Simulation summary

Crystal, Space group, Functional, Density of states within about 0.2 eV of the Fermi energy [states/eV per atom]
Nb3PbC, "Cmcm, orthorhombic", r²SCAN, 0.557